Computed values

formula & system & theory & remark & result \\
\hline
bare W(110) & reaction Ta(NtBu)(NMe2)3 → Ta(NtBu)(NMe2)2* + NMe2* (Ta(NtBu)(NMe2)3 = (tert-butylimido)tris(dimethylamido)tantalum) at a full inhibitor layer of (dimethylamino)trimethylsilane (bound by SiMe3(NMe2) → SiC5H14N* + ½ H2; 2.0 per nm²), less one molecule per cell,, 1.48 nm² cell, gas at 10 Pa & transition-state theory on r2SCAN+rVV10 & not checked against measurements; the product can fall back, so it assumes a further step that takes 1 s; with estimated vibrations & log10 of the net rate per site in s⁻¹ at 150 °C, for this reaction in the absence of competing ones 0.3; log10 of the net rate per site in s⁻¹ at 250 °C, for this reaction in the absence of competing ones 0.4; log10 of the net rate per site in s⁻¹ at 350 °C, for this reaction in the absence of competing ones -0.8 \\
a-Al$_{2}$O$_{3}$ with a surface OH coverage of 7.2 per nm² & reaction C6H4N3* + H* → benzotriazole at a full inhibitor layer of benzotriazole (bound by benzotriazole + OH* → C6H4N3* + H2O; 3.6 per nm²), A = 1.11 nm² per cell & transition-state theory on optB88-vdW//r2SCAN+rVV10 & r2SCAN+rVV10 missed its lab check on layers' densities and losses; one patch of a glass that a learned potential made; other bonds change too; the loss may only thin the layer; the slab has a lower form & log10 of the net rate per site in s⁻¹ at 150 °C, for this reaction in the absence of competing ones -1.9; log10 of the net rate per site in s⁻¹ at 250 °C, for this reaction in the absence of competing ones 1.8; log10 of the net rate per site in s⁻¹ at 350 °C, for this reaction in the absence of competing ones 4.4; log10 of the net rate per site in s⁻¹ at 450 °C, for this reaction in the absence of competing ones 6.2 \\
amorphous Si$_{3}$N$_{4}$ with surface densities of 4.3 NH$_{2}$ and 4.3 NH per nm² & reaction [C2H3O2]* + Hf(MeCp)2Me2 → Me* + [C2H3O2]Hf(MeCp)2Me (Hf(MeCp)2Me2 = dimethylbis(methylcyclopentadienyl)hafnium) at a full inhibitor layer of acetic acid (bound by AcOH + NH2* → C2H3O2* + NH3; 4.3 per nm²), less one molecule per cell,, A = 1.16 nm², P = 10 Pa & transition-state theory on HSE06-D3(BJ)//r2SCAN+rVV10 & not checked against measurements; crowded by its periodic images; from a constrained structure, not a true saddle; its edge-sharing tetrahedra may be unusually reactive; one patch of a glass that a learned potential made; the slab has a lower form; with estimated vibrations & log10 of the net rate per site in s⁻¹ at 150 °C, for this reaction in the absence of competing ones -13.2; log10 of the net rate per site in s⁻¹ at 250 °C, for this reaction in the absence of competing ones -11.2; log10 of the net rate per site in s⁻¹ at 350 °C, for this reaction in the absence of competing ones -9.8 \\
a-HfO$_{2}$ with a surface OH coverage of 6.7 per nm² & reaction SiMe3(NMe2) → SiMe3* + NMe2* (with further changes of bonds; SiMe3(NMe2) = (dimethylamino)trimethylsilane), A = 1.19 nm², P = 10 Pa & transition-state theory on ωB97M-V//r2SCAN+rVV10 & r2SCAN+rVV10 missed its lab check on sticking probabilities; one patch of a glass that a learned potential made; other bonds change too; the product can fall back, so it assumes a further step that takes 1 s; with estimated vibrations & log10 of the net rate per site in s⁻¹ at 150 °C, for this reaction in the absence of competing ones -6.8; log10 of the net rate per site in s⁻¹ at 250 °C, for this reaction in the absence of competing ones -6.1; log10 of the net rate per site in s⁻¹ at 350 °C, for this reaction in the absence of competing ones -5.8; log10 of the net rate per site in s⁻¹ at 450 °C, for this reaction in the absence of competing ones -6.9 \\